1. wurtzite GaN [P63mc], Cd on Ga's site next to Sn on Ga's site, charge +1, spin 1/2, about Cs symmetry, nucleus: Ga with 4 N at 1.92 to 1.98 Å, 5.2 Å from the atom with the most spin, mean of 2 alike: DD-PBE0 on HSE06 geometries (remark: the isotropic part lacks core polarization) A_iso(⁶⁹Ga) -16.0 MHz, b(⁶⁹Ga) (axial hf term, A∥ = a + 2b) 2.75 MHz